Simulation summary

With transition-state theory on r²SCAN+rVV10, we obtain for the reaction Se-Se + H2S → Se-SH + H-Se of one molecule with one Se-Se bond in GeSe2 with an amorphous structure (at one 2.36 Å bond picked as typical, with the attacked Se bonded to 1 Ge and 1 Se, and the leaving Se to 1 Se and 1 Ge at an angle of 101° to the bond) (remark: not checked against measurements; a learned potential made the glass; other bonds change too; the highest of 2 saddles; a higher saddle may lie on the way; no tunnelling or back reaction) a pre-exponential factor including the ZPE term at 900 °C (log10 of the value in s⁻¹) of 12.2.